{"formula": "Ta2Rh2GaSb", "sg": "I-42d, #122", "xc": "r²SCAN", "volume [Å³/atom]": 18.5}